First-principles data

crystal & functional & net energy change on hopping [eV] & migration barrier [eV] \\
\hline
carbon moving from the NH-substituted O site past Si⁴⁺ to O at the interface between Si(001) and SiO$_2$ (model A, Si–O–Si angles of 148° and 114° around site 25) & r2SCAN (CP2K, on a learned potential's structure) & 1.74 & 3.83 \\
Li hopping along Si⁰-Si³⁺-O at a thick Si(001)/SiO2 interface, model H (entry 22: Si-Si 2.42 Å, Si-O-Si 142°) & r2SCAN (CP2K, on a learned potential's structure) & 0.203 & 0.261 \\
Si migration along the Si²⁺–O–Si³⁺ path at the Si(001)/SiO$_2$ interface (model A, across 18, Si–O–Si bond angle 144°) under -2.5% strain & PET-MAD (a learned potential) & 0.985 & 1.00 \\
one P atom moving from O to O past Sn (in place of Si⁴⁺) at the interface between (001) silicon and SiO$_2$ (model A, Si-O-Si angles of 148° and 148° around site 28) & PET-MAD (a learned potential) & 0.249 & 0.456 \\
atom of aluminum migrating across linkage 21 (Si²⁺-O-Si⁴⁺, bond angle of 150 degrees) in model B of the interface between Si(001) and SiO$_2$ & PET-MAD (a learned potential) & 0.782 & 1.15 \\
Ga hopping along O-Sc(for Si⁴⁺)-O at a Si(110)/SiO2 interface, model C (around 2: Si-O-Si 123° and 140°) & PET-MAD (a learned potential) & 0.582 & 0.604 \\
O diffusion at the SiO$_2$/Si(001) interface via Si²⁺-Si³⁺-O (model B, entry 15: d(Si-Si) = 2.32 Å, ∠Si-O-Si = 138°) & PET-MAD (a learned potential, repeats: 2x1x1) & 6.91 & 6.91 \\
B migrating along the Si⁰–Si³⁺–O path at the Si(110)/SiO$_2$ interface (model A, entry 34, Si–Si distance 2.42 Å, Si–O–Si angle 143°) under -1.2% strain & PET-MAD (a learned potential) & 0.569 & 1.68 \\
Si⁰–Ge–O diffusion step of silicon at the interface between (001)-oriented silicon and SiO$_2$ with substitutional germanium at the Si³⁺ position (structural model A, entry 1, 2.39 Å Si–Si separation, 118° Si–O–Si angle) & PET-MAD (a learned potential) & -0.499 & 0.966 \\
atom of germanium moving across linkage 25 (Si²⁺-O-Si⁴⁺, bond angle of 148 degrees) in model A of the interface between Si(001) and SiO$_2$ & HSE06 & 0.552 & 1.66 \\
Zn migration along the O–Si⁴⁺–O path in a-SiO$_2$ containing an oxygen vacancy (around site 9, Si–O–Si angles 118° and 126°) & PET-MAD (a learned potential) & 0.664 & 1.56 \\
Pt migration along the O-Si⁴⁺-O pathway at the Si(110)/SiO$_2$ interface under -0.1% strain (model G, around site 36, Si-O-Si angles 151° and 154°) & PET-MAD (a learned potential) & 1.21 & 1.27 \\
O hopping along O-Si⁴⁺-SiH2(for O) at a Si(110)/SiO2 interface, model D (around 2: Si-O-Si 115° and 130°) & HSE06 (CP2K, on relaxed structures, test path: True) & -5.85 & 0.333 \\
O jump for entry 12 (2.33 Å Si–Si bond, 138° Si–O–Si bridge) of the model A Si(001)–SiO$_2$ interface, following Sn (in place of Si⁰), Si²⁺ and CH$_2$ (in place of O) in that order & PET-MAD (a learned potential) & 0.503 & 3.04 \\
O-Si(IV)-O hopping route for thallium at the Si(001)/SiO$_2$ boundary strained to +5.0% (structure A, around site #30, 161° and 154° Si-O-Si angles) & PET-MAD (a learned potential) & 0.0909 & 0.296 \\
C jump between two O neighbors of Si⁴⁺ in Si(001)/SiO$_2$ interface model A (site 29, Si-O-Si bond angles of 148° and 165°) & PET-MAD (a learned potential) & 1.11 & 2.89 \\